DFT results

According to DD-PBE0 on HSE06 geometries, an O-for-As substitution complexed with a Te-for-As substitution (O_{As}–Te_{As}) in cubic GaAs (charge +1, spin 1/2, about C1 symmetry, nucleus: As with 4 Ga at 2.42 to 2.46 Å, 2.46 Å from the atom with the most spin) (remark: this charge is never the stable one; the isotropic part lacks core polarization) has an isotropic hyperfine coupling to arsenic-75 of 57.7 MHz and a ⁷⁵As dipolar hyperfine coupling A_dip (A∥ = A_iso + 2A_dip) of 15.3 MHz.